Q: What does HISS give for P incorporated on the Se sublattice in La₃Se₄ (I4̄3d) (dopant: P, 6.25%)?
A: The density of electronic states g(E) within roughly 0.4 eV on either side of the Fermi level is 0.427 states/eV per atom.

Q: What does GFN1-xTB (tight binding) give for ReMo₃Se₈ (Imm2) (remark: doubtful: it relaxed to a cell whose proportions differ from the given one's by over 8%)?
A: The density of electronic states g(E) within roughly 0.4 eV on either side of the Fermi level is 0.279 states/eV per atom.

Q: What does LDA give for PtTe (R3̄m)?
A: The density of electronic states g(E) within roughly 0.4 eV on either side of the Fermi level is 0.444 states/eV per atom.

Q: What does PBEsol give for a neutral vacant Ca site in PdY₂Ca (P4/mmm) (cell size N_atoms = 32)?
A: The density of electronic states g(E) within roughly 0.4 eV on either side of the Fermi level is 1.121 states/eV per atom.

Task: estimate the HSE06 result for W incorporated on the Nb sublattice (next to 4 C and 1 N) in Nb₂Zr₂CN (P4mm) (1 of 8 replaced).
Answer: density of electronic states g(E) within roughly 0.4 eV on either side of the Fermi level 0.424 states/eV per atom

Q: What does r2SCAN give for Ni₂Pt₃Y (P6/mmm)?
A: The density of electronic states g(E) within roughly 0.4 eV on either side of the Fermi level is 0.811 states/eV per atom.

Task: estimate the MGGAC result for Cu incorporated on the Mg sublattice in antiperovskite Co₃MgC (dopant: Cu, 7.14%).
Answer: density of electronic states g(E) within roughly 0.4 eV on either side of the Fermi level 0.508 states/eV per atom, spin polarisation in the vicinity of the Fermi level -38.55 %, net spin magnetic moment per cell 58.45 μ_B and largest local spin magnetic moment μ_spin 1.588 μ_B

Q: What does PBEsol give for a neutral vacant Ba site in NiCrBaAs₂ (I4̄m2) (cell size N_atoms = 25)?
A: The density of electronic states g(E) within roughly 0.4 eV on either side of the Fermi level is 0.500 states/eV per atom, the spin polarisation in the vicinity of the Fermi level is 24.81 %, the net spin magnetic moment per cell is 7.832 μ_B and the largest local spin magnetic moment μ_spin is 1.931 μ_B.